DFT results

Crystal & Case & Theory & Remark & Result \\
\hline
the aqueous oxidation of the Si-H bond of Si(GeH3)3-H (a cluster model of SiGe) by peracetic acid with HF & 3 further explicit waters, etchant at 1 mol/L, its parts already together, one-step oxidation & ωB97M-V/SMD//B3LYP-D4 & this method missed its lab check & ΔG‡ component at 25 °C from the electronic energy in vacuum 92.8 kJ/mol; continuum solvation contribution to the Gibbs energy of activation at 25 °C -2.3 kJ/mol; zero-point energy contribution to the Gibbs free energy of activation at 25 °C -7.1 kJ/mol; thermal enthalpy contribution to the Gibbs free energy of activation at 25 °C 0.8 kJ/mol; ΔG‡ − ΔH‡ at 25 °C (entropic term, −TΔS‡) 55.3 kJ/mol \\
amorphous Ru80P20 with one Ru atom replaced by Au & sample mean, one value per site & r2SCAN meta-GGA & not checked against measurements; a learned potential made the glass & substitution energy with bulk Au and bulk Ru as reference states 0.85 eV \\
baddeleyite-type HfO2 & Ba–N complex (BaHf–NO), net charge -1, at the O lattice position having 3 Hf atoms 2.04 to 2.14 Å away & r2SCAN meta-GGA & - & atoms-in-molecules (AIM) charge of one oxygen atom 3.2 Å from the defect's center -1.33 e; atoms-in-molecules (AIM) charge of one oxygen atom 3.3 Å from the defect's center -1.33 e; atoms-in-molecules (AIM) charge of one oxygen atom 3.4 Å from the defect's center -1.36 e; atoms-in-molecules (AIM) charge of one hafnium atom 3.4 Å from the defect's center 2.64 e; average net Bader charge of 2 oxygen atoms at a distance of 4.0 Å from the defect centre -1.34 e \\
Si0.5Ge0.5(100)-2×1 with one F saturating the dangling bond of each dimer atom & etch step (*Ge)(*Si)GeF2 + HF(g) → (*Ge)GeF3 + *SiH (HF breaking the Ge-Si back bond; once the site has reacted with 1 F2), at the Ge whose 2.40 Å bond ruptures, initially bound to F at 1.72 and 1.78 Å, Si at 2.40 Å and Ge at 2.43 Å, lateral cell area 1.22 nm² & r2SCAN+rVV10 & one random arrangement of the alloy & barrier ZPE correction (referenced to the adsorbed initial state) -0.14 eV; ZPE(TS) − ZPE(separated reactants) -0.06 eV; ΔZPE_ads (before reaction) 0.08 eV; ZPE correction to ΔE_rxn (product relative to separated reactants) 0.02 eV \\
α-quartz SiO2(0001) with 9.7 geminal silanols per nm², then modified (added HCl: 4.2 per nm²) & recoil ejection of H2O from the surface, kick along the outward normal to the group H2O as a whole, which has 1 O-Si bond to the surface and whose O lies 3.30 Å below the highest atom, 1.44 nm² cell at 0 K, one trajectory after a recoil of 7.016 eV & r2SCAN molecular dynamics & may be off, as the trajectory didn't conserve energy well & maximum magnitude of the restoring force acting on the outgoing H2O 6.99 eV/Å; H2O displacement along the outward normal at peak force 0.70 Å; polar emission angle of H2O on clearing the surface 19 deg; lateral center-of-mass kinetic energy of H2O upon detachment from the surface 0.06 eV; rotational and vibrational kinetic energy of H2O on leaving the surface 0.72 eV; instantaneous kinetic energy of the substrate atoms as the H2O breaks clear 1.51 eV \\
second TS of Si-N bond scission by the HF2⁻ ion in aqueous solution (Si(OH)3-NHSiH3 cluster model of silicon nitride) & 1 further explicit water, etchant at 1 mol/L, associative path; at this point: 2 H transfers & B3LYP-D4/C-PCM & - & Si–N distance to the leaving group 1.826 Å; magnitude of the imaginary frequency ν‡ 1112 cm^-1 \\
a-SiOₓ (x = 1.5, Si44O66 model) & reaction Si-Si + H2 → Si-H + H-Si of one molecule with one Si-Si bond, single reaction site chosen for low ETS, 2.36 Å bond, first shell of attacked Si: 2 O and 2 Si, of leaving Si: 2 O and 2 Si, θ at the leaving atom = 97°, 115° and 117° relative to the bond & r2SCAN+rVV10 & the glass is a bond-switching model; the highest of 2 saddles & calculated Γ-point band gap of the cell at the transition state 2.94 eV \\
a bilayer of GaSe-type Ga2SSe (Se-Ga-Ga-S from the bottom) on GaS in AbbA BaaB stacking & sites lettered from the bottom, anions in capitals, strained to a common lattice & HSE06 on r2SCAN+rVV10 geometries & not checked against measurements & calculated E_gap 2.67 eV \\